First-principles data

When gaseous Ru(C6H6)(C4H6) (C4H6: butadiene) is calculated with PBE0-D3(BJ), the shortest Ru–C bond distance between the central atom and a ligand is 2.122 Å, the maximum Ru-C distance between the central atom and its ligands is 2.221 Å, the IAO charge on the central Ru is 0.61 e and the net Bader charge on the Ru center is 0.64 e. We ran ωB97X-D3(BJ) on gaseous Ru(EtCp)Me⁺ (doublet, cation of: (ethylcyclopentadienyl)(methyl)ruthenium) and found that its shortest Ru–C bond length (central atom to ligand) is 1.990 Å, its longest Ru(center)–C(ligand) distance is 2.305 Å and its C-Ru-EtCp angle is 127 degrees. We ran ωB97X-D3(BJ) on gaseous Ru(allyl)I(CO)2⁻ (doublet, anion of: (allyl)dicarbonyliodoruthenium) and found that its shortest Ru–C bond length (central atom to ligand) is 1.871 Å, its longest Ru(center)–C(ligand) distance is 2.243 Å, its interatomic distance d(Ru-I) is 2.795 Å, its angle C-Ru-C is 96 deg, its θ_C-Ru-I is 93 deg and its C-Ru-allyl angle is 131 degrees. We ran ωB97X-D3(BJ) on gaseous Ru(CO)(CNMe)⁺ (doublet, cation of: carbonyl(methyl isocyanide)ruthenium) and found that its shortest Ru–C bond length (central atom to ligand) is 1.843 Å, its longest Ru(center)–C(ligand) distance is 1.915 Å and its angle C-Ru-C is 88 deg.